crystal	space group	theory	density [g/cm³]	energy above competing phases [meV/atom]	cohesive energy [eV/atom]	states at Fermi level [per eV per atom]
In3NiCo	C222	r²SCAN	8.55	51	3.39	0.42